DFT results

[PBEsol] AlBNP (Pmm2): V/N = 11.1 Å^3/atom
[PET-MAD-S 1.6 (machine-learned potential)] YAgTeSe (Cmm2): V/N = 27.0 Å^3/atom